HSEsol predicts that Mg$_{24}$Zn$_{8}$Te$_{31}$Se [No. 160] has a calculated band gap with SOC of 2.40 eV, a mass density of 4.22 g cm⁻³ and a ΔE vs. competing phases of 18 meV/atom.
r²SCANh gives HgZn31O16Se16 [C2] a calculated band gap with SOC of 1.61 eV, a mass density of 5.88 g cm⁻³ and a ΔE vs. competing phases of 120 meV/atom.
r²SCANh predicts that BaCa$_{15}$Ge$_{16}$O$_{48}$ [No. 8] has a calculated band gap with SOC of 3.53 eV, a mass density of 5.34 g cm⁻³ and a ΔE vs. competing phases of 85 meV/atom.
HSE06 predicts that InAl$_{15}$As$_{16}$S$_{48}$ [No. 8] has a calculated band gap with SOC of 1.82 eV.
HSE06 predicts that Ba$_{7}$MgTa$_{32}$O$_{88}$ [No. 149] has a calculated band gap with SOC of 4.83 eV.
r²SCANh predicts that Ca$_{7}$BeGe$_{16}$O$_{40}$ [No. 8] has a calculated band gap with SOC of 4.48 eV, a mass density of 5.07 g cm⁻³ and a ΔE vs. competing phases of 30 meV/atom.
HSEsol predicts that ordered Mg$_{0.125}$Cd$_{0.875}$O [No. 8] has a calculated band gap with SOC of 1.34 eV, a mass density of 6.41 g cm⁻³ and a ΔE vs. competing phases of 69 meV/atom.
HSE06 predicts that Lu16Zr15TiO56 [Cm] has a calculated band gap with SOC of 5.82 eV.
r²SCANh gives CaSn$_{7}$Nb$_{8}$O$_{28}$ [No. 5] a calculated band gap with SOC of 2.75 eV, a mass density of 5.51 g cm⁻³ and a ΔE vs. competing phases of 116 meV/atom.
HSE06 predicts that Ba12La8Ti8Nb7SbO60 [P3m1] has a calculated band gap with SOC of 4.04 eV.
r²SCANh predicts that BaCa23Ti4O32 [Cmmm] has a calculated band gap with SOC of 4.60 eV, a mass density of 3.45 g cm⁻³ and a ΔE vs. competing phases of 45 meV/atom.
HSE06 predicts that ordered Sc$_{0.125}$Ga$_{0.875}$N [No. 8] has a calculated band gap with SOC of 3.38 eV, a mass density of 5.70 g cm⁻³ and a ΔE vs. competing phases of 70 meV/atom.
HSE06 predicts that Pb15Zr16GeO48 [Imm2] has a calculated band gap with SOC of 3.39 eV, a mass density of 7.72 g cm⁻³ and a ΔE vs. competing phases of 71 meV/atom.
HSE06 predicts that Mg$_{15}$PbB$_{144}$N$_{16}$ [No. 160] has a calculated band gap with SOC of 2.01 eV.
r²SCANh predicts that CaMg4Hg3Si8P16 [I-4] has a calculated band gap with SOC of 2.17 eV, a mass density of 3.57 g cm⁻³ and a ΔE vs. competing phases of 34 meV/atom.
HSE06 predicts that LuY$_{35}$Mo$_{6}$O$_{72}$ [No. 1] has a calculated band gap with SOC of 3.62 eV.
HSE06 gives K$_{4}$SrU$_{3}$O$_{12}$ [No. 229] a calculated band gap with SOC of 3.23 eV.
HSE06 gives Mg$_{56}$Si$_{7}$N$_{48}$Te [No. 22] a calculated band gap with SOC of 0.58 eV.
HSE06 predicts that La$_{8}$Ti$_{8}$NbSb$_{7}$O$_{48}$ [No. 149] has a calculated band gap with SOC of 4.75 eV, a mass density of 5.47 g cm⁻³ and a ΔE vs. competing phases of 1 meV/atom.
r²SCANh gives Ag$_{8}$Cd$_{3}$Zn$_{12}$BeGa$_{8}$S$_{32}$ [No. 1] a calculated band gap with SOC of 2.77 eV, a mass density of 4.45 g cm⁻³ and a ΔE vs. competing phases of 13 meV/atom.
HSE06 gives Sc$_{16}$HfGe$_{15}$O$_{56}$ [No. 166] a calculated band gap with SOC of 5.47 eV.
HSE06 gives Sc$_{15}$In$_{32}$GaO$_{72}$ [No. 143] a calculated band gap with SOC of 3.94 eV.
HSE06 predicts that La$_{16}$InGa$_{15}$O$_{48}$ [No. 148] has a calculated band gap with SOC of 5.43 eV, a mass density of 7.25 g cm⁻³ and a ΔE vs. competing phases of 30 meV/atom.
r²SCANh predicts that CdZn11Mo12O48 [C2] has a calculated band gap with SOC of 3.41 eV, a mass density of 5.78 g cm⁻³ and a ΔE vs. competing phases of 8 meV/atom.
HSE06 predicts that Y36Mo5SeO72 [P-1] has a calculated band gap with SOC of 3.62 eV.
HSE06 predicts that La$_{8}$Sc$_{7}$InO$_{24}$ [No. 2] has a calculated band gap with SOC of 5.94 eV, a mass density of 5.99 g cm⁻³ and a ΔE vs. competing phases of 1 meV/atom.
HSEsol gives Ag$_{16}$CdBe$_{7}$Si$_{8}$Te$_{32}$ [No. 82] a calculated band gap with SOC of 1.48 eV, a mass density of 5.86 g cm⁻³ and a ΔE vs. competing phases of 1 meV/atom.
HSEsol predicts that La$_{16}$Mo$_{7}$TeO$_{48}$ [No. 8] has a calculated band gap with SOC of 4.45 eV, a mass density of 5.58 g cm⁻³ and a ΔE vs. competing phases of 96 meV/atom.
HSE06+D3 predicts that Ga$_{35}$BSe$_{36}$ [No. 156] has a calculated band gap with SOC of 1.71 eV, a mass density of 5.22 g cm⁻³ and a ΔE vs. competing phases of 15 meV/atom.
r²SCANh predicts that Mg16Ga8SbP7N32 [Cm] has a calculated band gap with SOC of 3.70 eV, a mass density of 4.04 g cm⁻³ and a ΔE vs. competing phases of 41 meV/atom.
r²SCANh predicts that Ca7CdZn8O16 [Cm] has a calculated band gap with SOC of 3.14 eV, a mass density of 5.17 g cm⁻³ and a ΔE vs. competing phases of 50 meV/atom.
r²SCANh predicts that Ba16WTe7O40 [P-1] has a calculated band gap with SOC of 4.36 eV, a mass density of 6.44 g cm⁻³ and a ΔE vs. competing phases of 53 meV/atom.